First-principles data

At the HSE06 on r²SCAN geometries level, InAlP2 (P-4m2) with Si on 6.25% of the Al sites (6.8×10²⁰ cm⁻³) (ordered alloy, periodic array of neutral dopants, at the undoped r2SCAN lattice, no spin-orbit coupling) (remark: not checked against measurements) shows an energy of the conduction valley at 0.21 of the way from Γ to Z relative to the band edge (undoped host) of 0.135 eV, a change on doping in the energy of the conduction valley at 0.21 of the way from Γ to Z relative to the band edge of -0.044 eV, an energy of the conduction valley at R relative to the band edge (undoped host) of 0.323 eV and a change on doping in the energy of the conduction valley at R relative to the band edge of 0.002 eV.
According to DFT-r2SCAN, Zn-doped InAlP$_{2}$ (P-4m2, 6.25% of Al sites substituted, 6.8×10²⁰ cm⁻³) (ordered alloy, periodic array of neutral dopants, at the undoped r2SCAN lattice, no spin-orbit coupling) (remark: not checked against measurements) has an energy of the conduction valley at 0.21 of the way from Γ to Z relative to the band edge (undoped host) of 0.134 eV, a change on doping in the energy of the conduction valley at 0.21 of the way from Γ to Z relative to the band edge of -0.012 eV, an energy of the conduction valley at R relative to the band edge (undoped host) of 0.267 eV and a change on doping in the energy of the conduction valley at R relative to the band edge of -0.027 eV.
According to DFT-r2SCAN, the P-4m2 phase of InAlP$_{2}$ in which silicon substitutes for 12.5% of the aluminum atoms (1.4×10²¹ dopants per cm³) (ordered alloy, periodic array of neutral dopants, at the undoped r2SCAN lattice, no spin-orbit coupling) (remark: not checked against measurements) has an energy of the conduction valley at 0.21 of the way from Γ to Z relative to the band edge (undoped host) of 0.133 eV, a change on doping in the energy of the conduction valley at 0.21 of the way from Γ to Z relative to the band edge of -0.051 eV, an energy of the conduction valley at R relative to the band edge (undoped host) of 0.264 eV and a change on doping in the energy of the conduction valley at R relative to the band edge of -0.015 eV.
At the TASK on r²SCAN geometries level, Cd-doped InAlP$_{2}$ (P-4m2, 3.12% of Al sites substituted, 3.4×10²⁰ cm⁻³) (ordered alloy, periodic array of neutral dopants, at the undoped r2SCAN lattice, no spin-orbit coupling) (remark: not checked against measurements) shows an energy of the conduction valley at 0.21 of the way from Γ to Z relative to the band edge (undoped host) of 0.109 eV, a change on doping in the energy of the conduction valley at 0.21 of the way from Γ to Z relative to the band edge of -0.007 eV, an energy of the conduction valley at R relative to the band edge (undoped host) of 0.103 eV and a change on doping in the energy of the conduction valley at R relative to the band edge of -0.012 eV.